At the r2SCAN+rVV10 level, BaPbW2O8 in I-4 shows a shear modulus G of 24 GPa and an elastic modulus (E) of 66 GPa.
At the r2SCAN level, cubic OS15Sn4Sr12 in I-43m shows a shear modulus G of 28 GPa and an elastic modulus (E) of 69 GPa.
At the r2SCAN level, TiPtSi in F-43m shows a density ρ of 8.91 g/cm3, an energy relative to competing phases of 12 meV per atom and an atomization energy per atom of 6.07 eV/atom.
At the r2SCAN level, the (111) surface of Nb19Ge5 in Pmmm shows a surface formation energy of 2.30 J/m².
According to r2SCAN, half-Heusler MgPtSb in F-43m has a polarization-dependent reflectance difference (633 nm) of 0 points, an average interband ε2 from 800 to 2500 nm of 9.5, a ⟨σ_abs⟩/V over the 700–1350 nm band for a small sphere in H₂O of 7.5 μm² per μm³ and a ⟨σ_abs⟩/V over the 400–700 nm band for a small sphere in H₂O of 25.6 μm² per μm³.
According to r2SCAN+U, tetragonal Bi2NiO4 in P4/ncc has a cell volume per atom of 14.6 Å³ per atom.
At the r2SCAN+rVV10 level, hexagonal H2Hg2NbS4Ta in P-6m2 shows a cell volume per atom of 17.8 Å³ per atom.
According to HSE06, orthorhombic AsGeMo in Pnma has a cell volume per atom of 15.8 Å³ per atom.
At the r2SCAN level, cubic GePtS in P213 shows a magnetic moment of 0.00 μ_B/atom.
According to a calculation of effective masses (r2SCAN on HSE06's structure, without spin-orbit coupling), Ga3BN4 in Cm has a splitting between the top two valence bands at the VBM of 0.23 eV.
At the HSE06 level, trigonal CuPSeTh in P3m1 shows a computed Eg^dir of 2.28 eV.
According to r2SCAN, with independent particles, Re2Os4Ir in P63/mmc has an extinction coefficient κ of the film at a wavelength of 365 nm of 4.31 and a thin-film refractive index (n) at λ = 365 nm of 4.03.
According to r2SCAN, tetragonal C4OScZr4 in I4/mmm has a shear modulus G of 169 GPa and an elastic modulus (E) of 404 GPa.
According to r2SCAN+rVV10, triclinic AcBi2 in P-1 has a cell volume per atom of 35.6 Å³ per atom.
At the r2SCAN level, rhombohedral BiPSeSn in R3m shows an enthalpy of formation of -0.19 eV/atom.
According to r2SCAN+rVV10, monoclinic AsCd2Sb in P21/c has a density ρ of 6.71 g/cm3, an energy relative to competing phases of 12 meV per atom and an atomization energy per atom of 2.23 eV/atom.
According to r2SCAN, monoclinic plutonium trioxide (PuO3) in C2/c has a cell volume per atom of 16.8 Å³ per atom.
At the r2SCAN level, the (02-21) surface of La3Th4N7 in R3 shows a surface formation energy of 1.22 J/m².
According to r2SCAN, Al5(SH)S7 in P1 has a magnetic moment of 0.00 μ_B/atom.
At the ensemble Monte Carlo (on r2SCAN's valleys corrected by HSE06) level, tetragonal MgS2Zn in P-4m2 shows a (v_peak − vd(2E_peak))/v_peak for electrons of 24 %, a maximum electron drift velocity of 1.82 10⁷ cm/s, an applied field needed to bring electrons to 90% of their highest drift velocity of 90 kV/cm, a longitudinal electron mobility (∥ E, Monte Carlo) of 330 cm2/V·s, an electric field at peak electron drift velocity of 120 kV/cm and an average carrier energy for electrons under a 100 kV/cm applied field of 0.200 eV.
According to Boltzmann equation in the hybrid HSE06, α-copper molybdate in P-1 (temperature: 300) has a mean relative phonon linewidth at 300 K (HSE06) of 5.9 % and a relative coherence contribution to the lattice thermal conductivity at 300 K (HSE06) of 41 %.
According to phonons at Γ and the response to a field (r2SCAN), monoclinic CdCu2Se3SiTe in Cm has a static dielectric constant used in AMSET of 11.7 and an effective polar-optical-phonon (POP) energy of 22 meV.
According to r2SCAN, orthorhombic CoReTb in Imma has a cell volume per atom of 17.3 Å³ per atom.
According to r2SCAN+U, monoclinic F2FeO2Sb in C2/c has a density ρ of 5.17 g/cm3 and an energy relative to competing phases of -3 meV per atom.